First-principles data

With PET-OMat-S (machine-learned potential), we obtain for rubidium telluride (Fm-3m) (on the lattice of K2Te) an arithmetic mean of the Voigt and Reuss shear moduli of 5.68 GPa, a VRH Young's modulus of 15.53 GPa, a C11 of 27.82 GPa, a C12 of 15.34 GPa, a C44 of 5.33 GPa and a polycrystalline Poisson's ratio ν (Hill average) of 0.367.

Calculations on palladium with PET-OMAD-S (machine-learned potential) yield an arithmetic mean of the Voigt and Reuss shear moduli of 32.33 GPa, a VRH Young's modulus of 92.18 GPa and a total energy relative to the hexagonal close-packed (A3) phase of -27.82 meV atom⁻¹. In experiments on it, the shear modulus is 48.1 GPa (293 K) and the Young's modulus is 117 GPa (cold worked).

With PET-OMat-S (machine-learned potential), we obtain for Ir7Ti4Ge6 (Im-3m) an arithmetic mean of the Voigt and Reuss shear moduli of 85.55 GPa, a VRH Young's modulus of 223.9 GPa, a C11 of 325.1 GPa, a C12 of 130.3 GPa, a C44 of 78.47 GPa and a polycrystalline Poisson's ratio ν (Hill average) of 0.309.

With PET-OMat-S (machine-learned potential), we obtain for Sn2AgAu (Imm2) an arithmetic mean of the Voigt and Reuss shear moduli of 12.98 GPa and a VRH Young's modulus of 36.48 GPa.